First-principles data

amorphous InGaZnO4 with a low mass density of 5.24 g cm⁻³, O atom (of a hydroxyl; neighbours Ga at 1.85 Å (which has 4 O), Zn at 2.04 Å (3 O); H at 0.984 Å; 0.98 Å from the defect) at interstitial H (charge -1; as a hydroxyl; nearest metals Ga at 2.3 Å, Zn at 2.6 Å, Ga at 2.7 Å, Ga at 3.0 Å and In at 3.6 Å) by DFT (r2SCAN) (remark: such values missed their lab check; a learned potential made the glass; metals trap two of the electrons, and in HSE06 such forms are almost never as stable as charge +1) => ¹⁷O quadrupolar coupling constant C_Q 7.23 MHz, EFG tensor asymmetry 0.47
amorphous In-Ga-Zn oxide (In:Ga:Zn = 3:1:2), O atom (bonded to 1 In and 3 Zn; to 1 In and 2 Zn without the defect; 3.75 Å from the defect) at interstitial H (charge +1; as a hydroxyl; nearest metals Zn at 2.4 Å, In at 2.5 Å, Ga at 2.6 Å, Ga at 2.9 Å and In at 2.9 Å) by LAK on r²SCAN geometries (remark: such values missed their lab check; a learned potential made the glass; includes a lasting rearrangement of the glass) => ¹⁷O quadrupolar coupling constant C_Q 3.47 MHz
non-crystalline In–Ga–Zn oxide with [In]:[Ga]:[Zn] = 2:1:1, O atom (bonded to 4 In; 3.58 Å from the defect) at an O vacancy (charge +2; the missing O was bonded to 1 In and 2 Ga; nearest metals In at 2.1 Å, Ga at 2.6 Å, Ga at 2.7 Å, Zn at 3.2 Å and In at 3.3 Å) by DFT (r2SCAN) (remark: such values missed their lab check; a learned potential made the glass) => ¹⁷O quadrupolar coupling constant C_Q -2.39 MHz, EFG tensor asymmetry 0.43